the MoO2Br2 + CH3SH → MoO2(CH3S)Br + HBr protolysis transition state in the gas phase (singlet path) was studied in ωB97X-D3(BJ), where its d(Mo–Br) of the breaking bond equals 2.96 Å, its Mayer bond order for the Mo-Br bond being cleaved equals 0.40, its d(H–S) of the breaking bond equals 1.81 Å, its Mayer bond order for the H-S bond being cleaved equals 0.28, its length of the developing molybdenum–sulfur bond equals 2.42 Å and its Mayer bond order of the incipient Mo···S bond equals 0.86.